Calculated properties

At the PBEsol level, monoclinic NiTi7Si8 in Cm (-0.8% biaxial strain in the (100) plane) shows a cell volume per atom of 14 Å^3/atom.